Simulation summary

PET-OMat-S (machine-learned potential) run on chalcopyrite CdSnP2 (I-42d, tetragonal), sheared by +1.8% between the [110] and [001] axes finished: elastic strain energy = 1.102 meV per atom, shear stress τ = 0.743 GPa